Benchmark for hauerite (MnS2) (Pa-3)

Electronic dielectric constant
- experiment: 6.139 (hauerite, pyrite type, infrared spectrum)
- calculated, r2SCAN shifted to the HSE06 gap: 7.27
- calculated, HSE06: 6.67
- calculated, r2SCAN and PBEsol+U: 8.11

Curie-Weiss temperature
- experiment: -592 K (hauerite (pyrite type), fit above 300 K, magnetic susceptibility)
- experiment: -590 K
- experiment: -598 K (pyrite, C2)
- calculated, r2SCAN: -623 K

Lattice constant a
- experiment: 6.092 Å (pyrite type)
- experiment: 6.1 Å (cubic)
- calculated, RPBE: 6.119 Å
- calculated, vdW-DF-cx: 5.468 Å
- calculated, PBE0: 6.106 Å
- calculated, PBE: 5.987 Å
- calculated, HSE06: 6.106 Å
- calculated, r2SCAN+D4: 6.024 Å
- calculated, rVV10: 5.591 Å
- calculated, vdW-DF3-opt2: 5.493 Å
- calculated, optB86b-vdW: 5.499 Å
- calculated, SCAN: 6.039 Å
- calculated, LDA: 5.392 Å
- calculated, OFR2: 5.945 Å
- calculated, PBEsol: 5.436 Å
- calculated, r2SCAN: 6.057 Å